{"compound": "Lu5YNiCu3", "space_group": "Cm", "method": "DFT-r2SCAN", "formation energy per atom [eV per atom]": -0.24}
{"compound": "Ti3SnH2", "space_group": "P4_2/mmc, no. 131", "method": "DFT-r2SCAN", "mean atomic volume [A^3/atom]": 12.7}
{"compound": "MgPdSn", "space_group": "Pnma", "method": "r2SCAN, from the optical spectrum", "Drude plasma frequency [eV]": 5.17}
{"compound": "SrCaPt", "space_group": "F-43m, no. 216", "method": "DFT-PBEsol", "e-ph-limited resistivity at 300 K, minimised over current direction [μΩ cm]": 17.36, "resistivity anisotropy ρ_max/ρ_min": 1.00, "electron-phonon resistivity at 77 K in the Ziman approximation [μΩ cm]": 3.74, "phonon-limited (1/ρ)(dρ/dT) at T = 300 K [% per K]": 0.34, "electron mean free time in the Drude model at 300 K [fs]": 63.8, "DFT-PBEsol intraband plasma frequency [eV]": 2.10}
{"compound": "Li2TbGa", "space_group": "Fm-3m, no. 225", "method": "DFT-PBEsol", "density ρ [g/cc]": 5.78, "density of states at the Fermi level [per eV per atom]": 0.19}
{"compound": "Li2CaGeO4", "space_group": "Pmn21", "method": "DFT-r2SCAN", "low-frequency dielectric constant": 9.2}
{"compound": "KIO3", "space_group": "Pna2_1, no. 33", "method": "r2SCAN, of the electrons alone, at long wavelengths", "index of refraction (n)": 1.782, "birefringence": 0.063, "measured": "KIO3 (triclinic, P1): refractive index 1.828 (single crystal, at 500 nm, middle principal value)"}
{"compound": "Sr4Cl5F3", "space_group": "Pm, no. 6", "method": "DFT-r2SCAN", "formation energy per atom [eV per atom]": -3.36}